DFT results

c-BN, substitutional S on the N site complexed with substitutional O on the N site (SN–ON), most stable geometry for each charge state | hybrid DFT (HSE06) (remark: not checked against measurements) | lowest eigenvalue of the elastic dipole tensor in charge state 0 (positive for lattice expansion) 11.7 eV | intermediate principal elastic dipole component, charge 0 (sign convention: positive = expansive) 26.8 eV | maximum eigenvalue of the elastic dipole tensor P_ij for q = 0 (positive = expansive) 58.8 eV
(101) surface of α-cristobalite SiO₂ with 4.9 Q³ silanols/nm², band of the C-C stretch of CH2 bonded to C and O (mixed with the rock of CH2 bonded to C and O; one mode per cell) at the reacting site after the step O-HfCl3* + glycol → O-HfCl2(OCH2CH2OH)* + HCl (earlier: HfCl4 binds at O-H and loses Cl as HCl), 1.6 nm² surface cell | r2SCAN+rVV10 (remark: not checked against measurements; the product may have lower forms) | out-of-plane IR intensity per cell 16 km/mol
amorphous InGaZnO₄ with one O atom replaced by F, original local environment of the O site: 1 Ga at 1.85 Å, 1 Zn at 2.05 Å, 2 In at 2.16 and 2.55 Å | hybrid DFT (HSE06) (remark: a learned potential made the glass; not checked against measurements; one site in one model) | Fermi level, counted upwards from the conduction band minimum, at which the ion takes two electrons and parts into a neutral O vacancy and a distant ion (charge +1) 0.61 eV
4-atom Fe cluster on TiN(111) terminated by a complete NH layer at the positions of the next N layer | r2SCAN+rVV10 (remark: an idealized termination; this method missed its lab check; reactions weren't searched for, so a lower one may exist) | energy of the surface-bond-breaking configuration relative to the lowest-energy intact configuration -1.26 eV